Simulation summary

r2SCAN+rVV10 run on Na2C6O4Br2·4H2O [P-1, #2] finished: C11 = 38.0 GPa, C12 = 10.5 GPa, C13 = 17.3 GPa, C22 = 71.7 GPa, C23 = 23.8 GPa, C33 = 62.4 GPa
r²SCAN run on Ni3Cu4Zn [C2/m, #12] finished: B_0 = 179 GPa